calcium indium gallium fluoride CaInGaF₆ in P312, neutral point defect Liᵢ, 27-atom simulation cell by SCAN+rVV10 => total magnetization of the cell 1 Bohr magnetons, largest on-site spin moment 0.263 Bohr magnetons
manganese pyroarsenate(110) slab in C2/m, thickness t = 10.4 Å by PBEsol (remark: not the ground state) => surface energy 0.4 J m⁻²
Cu4MnSe4 in I-42m by PET-OMat-S (machine-learned potential) => single-crystal elastic constant C44 25.16 GPa, ν_H 0.343, polycrystalline longitudinal elastic wave velocity v_l 3.942 km s⁻¹, polycrystalline shear wave velocity 1.928 km s⁻¹, θ_D from the mean sound velocity 238.5 K
Ti5Cu2Ni in I4/mmm by r2SCAN (remark: doubtful: the average over energy may be far from the value at the Fermi level itself, and can even change the other way) => DOS within ~0.4 eV of E_F 1.481 states/eV per atom
Ba3Ca4 in I4/mmm by PBEsol => formation enthalpy 0.0 eV per atom
H2MnAsO5 in C2/c by r2SCAN+rVV10 (remark: not the ground state) => largest on-site spin moment 3.446 Bohr magnetons
magnesium cadmium zinc sulfide Mg₂Cd₂ZnS₅ in Imm2, (100) facet, thickness t = 6.0 Å by r2SCAN+D3(BJ)-ATM => IP 6.1 eV
Rh4Ni in I4/m by PET-OMat-S (machine-learned potential) (remark: without LO-TO splitting) => highest optical phonon frequency at Γ 220 cm-1